According to HISS, Nb substituting for W in a sheet of WO2F2 (25% Nb) has a calculated energy gap between occupied and unoccupied states of 2.577 eV, a total magnetic moment per cell of 1 Bohr magnetons and a max. atomic spin moment ms of 0.506 Bohr magnetons.
According to HSE06+D3(BJ), the neutral Se vacancy (3-fold site) in Al2Se5 (space group C2/m, monoclinic) (42-atom cell, Se-rich growth conditions) (remark: doubtful: it includes the strain energy of another functional's geometry) has an energy of formation of 3.86 eV.
At the HSE06 level, the (10-10) surface of TiCoAl (space group P6_3/mmc, hexagonal) (10.8 Å thick) shows a density of electronic states g(E) within roughly 0.2 eV on either side of the Fermi level of 0.276 states/eV per atom.
According to r2SCAN, the (110) surface of ScHfIrCu (space group F-43m, cubic) (6.8 Å thick) has a surface energy σ of 1.61 J/m².
At the DD-r2SCANH level, Ta on the Cu site in 3R-CuAlO2 (11.1% Ta doping) shows a calculated energy gap between occupied and unoccupied states of 1.473 eV, a total magnetic moment per cell of 2 Bohr magnetons and a max. atomic spin moment ms of 1.092 Bohr magnetons.
According to r2SCAN, TaW3S5Te3 (space group Pm) has a density of electronic states g(E) within roughly 0.4 eV on either side of the Fermi level of 0.370 states/eV per atom.
At the HSE06 level, the (100) surface of Ba2MgAs2 (space group Cmc2_1, orthorhombic) (9.1 Å thick) shows a calculated energy gap of 1.03 eV.
According to PBEsol, As substituting for Sb in Ga4P3Sb (space group Amm2) (1 in 4) has a calculated largest energy gap near the Fermi level of 0.365 eV and a calculated energy gap between occupied and unoccupied states of 0.365 eV.